Simulation summary

Crystal & Case & Theory & Remark & Arrhenius activation energy of molecular desorption at 250 °C [eV] & log10 k_des (k_des in s⁻¹) for desorption of the intact molecule at 150 °C & log10 k_des (k_des in s⁻¹) for desorption of the intact molecule at 250 °C & log10 k_des (k_des in s⁻¹) for desorption of the intact molecule at 350 °C \\
\hline
a-SiO2 with a surface OH coverage of 4.1 per nm² & TiCl4 adsorbed on a full inhibitor layer of bis(dimethylamino)dimethylsilane (bound by SiMe2(NMe2)2 + H* → SiC4H12N* + C2H7N; 2.1 per nm²), less one molecule per cell,, slab cell with a surface area of 1.45 nm² & transition-state theory on HSE06-D3(BJ)//r2SCAN+rVV10 & not checked against measurements; one patch of a glass that a learned potential made; the reference layer relaxed to a lower form; the slab has a lower form; with estimated vibrations & 0.60 & 9.8 & 11.2 & 12.1 \\